| compound | space group | method | result |
|---|---|---|---|
| Sn2ZnNa6 | C2/m, monoclinic | DFT-r2SCAN | mean Bader basin volume (Na) 12.4 Å³; mean Bader basin volume (Zn) 35.6 Å³; mean Bader basin volume (Sn) 71.1 Å³ |
| Mn3CoMgO8 | C2/m, monoclinic | r2SCAN+U | mean Bader basin volume (Mg) 4.9 Å³; mean Bader basin volume (Co) 7.4 Å³; mean Bader basin volume (Mn) 7.1 Å³; mean Bader basin volume (O) 13.3 Å³ |
| C18H8Ag3N3O3 | C2/c | r2SCAN+rVV10 | mean Bader basin volume (Ag) 20.2 Å³; mean Bader basin volume (C) 11.3 Å³; mean Bader basin volume (O) 15.7 Å³; mean Bader basin volume (N) 15.2 Å³; mean Bader basin volume (H) 6.3 Å³ |
| V2HgTe4 | C2/m, monoclinic | r2SCAN+rVV10 | mean Bader basin volume (Hg) 27.5 Å³; mean Bader basin volume (V) 11.9 Å³; mean Bader basin volume (Te) 34.4 Å³ |
| Na2Ta4O11 | R-3c | DFT-r2SCAN | mean Bader basin volume (Na) 9.2 Å³; mean Bader basin volume (Ta) 8.8 Å³; mean Bader basin volume (O) 13.7 Å³ |
| AuPd4Se | C2/c, monoclinic | DFT-r2SCAN | mean Bader basin volume (Pd) 16.2 Å³; mean Bader basin volume (Au) 18.4 Å³; mean Bader basin volume (Se) 16.6 Å³ |
| Au2BaO4 | I41/a, tetragonal | DFT-r2SCAN | mean Bader basin volume (Ba) 23.4 Å³; mean Bader basin volume (Au) 17.0 Å³; mean Bader basin volume (O) 12.5 Å³ |
| C21H16Cl2O | C2/c, monoclinic | r2SCAN+rVV10 | mean Bader basin volume (C) 10.1 Å³; mean Bader basin volume (H) 6.2 Å³; mean Bader basin volume (O) 19.0 Å³; mean Bader basin volume (Cl) 30.3 Å³ |
| HfCd2BiO6 | R3, rhombohedral | DFT-r2SCAN | mean Bader basin volume (Bi) 15.2 Å³; mean Bader basin volume (Cd) 15.0 Å³; mean Bader basin volume (Hf) 10.2 Å³; mean Bader basin volume (O) 13.5 Å³ |
| Sn2Rh2Mg3 | R-3m, rhombohedral | DFT-r2SCAN | mean Bader basin volume (Mg) 6.4 Å³; mean Bader basin volume (Rh) 29.5 Å³; mean Bader basin volume (Sn) 25.7 Å³ |
| Zn3Cr4Hf2C3 | C2/c, monoclinic | DFT-r2SCAN | mean Bader basin volume (Hf) 13.6 Å³; mean Bader basin volume (Cr) 10.2 Å³; mean Bader basin volume (Zn) 16.6 Å³; mean Bader basin volume (C) 10.6 Å³ |
| FeHf2As2 | P63/mmc, hexagonal | DFT-r2SCAN | mean Bader basin volume (Hf) 14.0 Å³; mean Bader basin volume (Fe) 12.9 Å³; mean Bader basin volume (As) 22.2 Å³ |